r²SCAN run on trigonal IrMgSrO6 (P312) finished: cell length a = 5.207 Å, lattice parameter c = 5.294 Å
r²SCAN run on monoclinic Ga2Cu2S3Te (C2), zinc atom occupying a gallium lattice site, site fraction 1/8 finished: cell length a = 12.19 Å, unit cell dimension b = 5.464 Å, lattice parameter c = 5.496 Å, ⟨d⟩ from the doped site to its 4 NNs = 2.403 Å, relative change in mean atomic volume = -0.148 %
GGA-PBEsol run on BaAg2VS4 (I222) finished: cell length a = 6.447 Å, unit cell dimension b = 6.988 Å, lattice parameter c = 7.940 Å
r²SCAN run on LaYAg2 (Fm-3m), Pt substituting for Ag, 1 in 16 finished: cell length a = 7.435 Å, ⟨d⟩ from the doped site to its 8 NNs = 3.107 Å, relative change in mean atomic volume = -0.764 %